Calculated properties

At the DFT (PBEsol) level, the band of the torsion of OH bonded to Si (mixed with the bend of OH bonded to Hf; one mode per cell) at the reacting site after the step O-Hf(C5H5)(NMe2)(OH)* + H2O → O-Hf(C5H5)(OH)2* + HNMe2 (earlier: HfCp(NMe2)3 binds at O-H and loses NMe2 as HNMe2, then H2O replaces the grafted group's NMe2 with OH, releasing HNMe2) on α-cristobalite SiO2(101) with 4.9 single silanols per nm² (1.6 nm² cell) (remark: such values missed their lab check in r2SCAN+rVV10; the product may have lower forms) shows a harmonic vibrational frequency of 803 1/cm.